* MgCd3Zn2S6 in P3m1, +2% biaxial strain in the (0001) plane, other dimensions held: PET-OMat-S+D3(BJ) (machine-learned potential) strain-induced change in total energy 7.530 meV per atom, avg. in-plane stress (+ = tension) 2.550 GPa
* In4P3As in R-3m, no. 166, -2.4% equibiaxial strain in (10-10): GFN1-xTB (tight binding) strain-induced change in total energy 8.011 meV per atom, avg. in-plane stress (+ = tension) -2.776 GPa
* wurtzite GaN, +1% strain applied along the [1-100] axis: PET-MAD-S 1.6 (machine-learned potential) strain-induced change in total energy 1.005 meV per atom, longitudinal stress in uniaxial tension (+) or compression (−) 2.881 GPa
* InGaScAlO6 in Cm, no. 8, +2.4% equibiaxial strain in (001): MACE-MPA-0 (machine-learned potential) strain-induced change in total energy 11.95 meV per atom, avg. in-plane stress (+ = tension) 6.300 GPa
* magnesium manganese gallium arsenide (MgMn6Ga3As3) in P-6m2, no. 187, +1.6% equibiaxial strain in (0001): PET-OMat-S (machine-learned potential) strain-induced change in total energy 6.197 meV per atom, avg. in-plane stress (+ = tension) 4.058 GPa
* Sb2Se2Te, isolated sheet, under an in-plane biaxial strain of +0.8%: SevenNet-0 (machine-learned potential) strain-induced change in total energy 0.684 meV per atom, mean in-plane 2D stress (positive = tensile) 0.459 N/m
* Zn2Cd2SeTe3 in R3m, no. 160, -2.4% equibiaxial strain in (0001): GGA-PBE strain-induced change in total energy 9.634 meV per atom, avg. in-plane stress (+ = tension) -2.026 GPa
* MnFeB8 in P2/m, +2.25% shear strain between [100] and [010]: MACE-MPA-0 (machine-learned potential) strain-induced change in total energy 2.301 meV per atom, shearing stress 4.588 GPa
* lanthanum silver antimonide (LaAgSb2) in P4/nmm, no. 129, +2.4% equibiaxial strain in (100): GGA-PBEsol (remark: doubtful) strain-induced change in total energy 10.18 meV per atom
* sibirskite (CaHBO3), +2% equibiaxial strain in (001): MACE-MPA-0 (machine-learned potential) strain-induced change in total energy 3.152 meV per atom, avg. in-plane stress (+ = tension) 2.246 GPa
* Al4N3F3 in C2, no. 5, +2% equibiaxial strain in (001): GGA-PBE (remark: doubtful) strain-induced change in total energy 5.090 meV per atom
* zinc bismuth niobium nitride (Zn2BiNbN4) in Pm, no. 6, +0.75% equibiaxial strain in (010): PET-OMAD-S (machine-learned potential) strain-induced change in total energy 1.128 meV per atom, avg. in-plane stress (+ = tension) 1.769 GPa
* MoWO6 in P4mm, +2.25% biaxial strain in the (001) plane, other dimensions held: LAK strain-induced change in total energy 19.58 meV per atom, avg. in-plane stress (+ = tension) 9.890 GPa
* BiSb3Se3Te3 in R3m, -0.8% uniaxial strain along [100]: PET-MAD-S 1.6+D3(BJ) (machine-learned potential) strain-induced change in total energy 0.312 meV per atom, longitudinal stress in uniaxial tension (+) or compression (−) -0.412 GPa
* MgCdSn2O6 in R3, +1% biaxial strain in the (0001) plane: GGA-PBE strain-induced change in total energy 2.252 meV per atom, avg. in-plane stress (+ = tension) 3.068 GPa
* RuNiSi2 in P21, -2% biaxial strain in the (001) plane: GGA-PBEsol strain-induced change in total energy 12.17 meV per atom, avg. in-plane stress (+ = tension) -8.294 GPa